DFT results

At the r2SCAN level, triclinic Ga2O9P2Rb2 (P-1) shows a VB1–VB2 splitting of 0.00 eV.
At the r²SCAN+rVV10 level, Cs3Pm2BiSe6 (C2/m) shows a VB1–VB2 splitting of 0.05 eV.